Formula & Symmetry & Functional & Result \\
\hline
tetragonal Lu3UN4 & I4/mmm, #139 & DFT-r2SCAN & E_f -1.90 eV atom⁻¹ \\
rhombohedral KRuO3 & R-3, #148 & DFT-r2SCAN & atomic volume 14.6 Å3/atom \\
cubic Cs2NiSnBr6 & Fm-3m, #225 & r²SCAN+rVV10 & E_f -1.30 eV atom⁻¹ \\
Cs2CoPdF6 & P4/mmm & r²SCAN+U & E_f -2.38 eV atom⁻¹ \\